First-principles data

[PBEsol] Sc2Hf2BiAs (Imma, No. 74): cell volume per atom = 21.3 A^3/atom